Computed values

| Formula | System | Method | Ionization energy [eV] |
|---|---|---|---|
| ZrSeTe | sheet, strained +2% along both in-plane axes | PW91 | 4.95 |